First-principles data

- Ti₃CN₂ (#129), V_C× center, 48 atoms per supercell: PBEsol electronic DOS in a window of about ±0.4 eV centered on the Fermi energy 0.354 states/eV per atom
- Y₃Se₂S₂ (#12), (001) face, film thickness 13.6 Å: WC (remark: doubtful: it includes the strain energy of another functional's geometry) surface formation energy 0.51 J/m²
- Cs₂PdHgCl₆ (#139), (100) face, film thickness 14.8 Å: HSE03 theoretical Eg^dir 2.545 eV
- BeCd₄SSe₄ (#160), (112̄0) face, film thickness 6.2 Å: PBEsol electron affinity 4.05 eV
- Nb₂AgF₁₂ (#2), isolated sheet, 1 ML: r²SCAN-L (remark: doubtful: it includes the strain energy of another functional's geometry) formation energy -2.79 eV atom⁻¹
- MgCe₂Cu₂ (#127), Ag_Mg center, 1/6 substitution: PBEsol (remark: doubtful) net spin magnetization integrated over the cell 3.984 Bohr magnetons
- InAlS₃ (#36), isolated sheet, 2L: r²SCAN+D3(BJ) VBM depth below vacuum 7.16 eV
- W₂TiMoSe₈ (#25), Bi_Se center (next to 1 Mo and 2 W), 1/16 substitution: rev-vdW-DF2 (remark: doubtful: it includes the strain energy of another functional's geometry) substitution energy E_sub 2.26 eV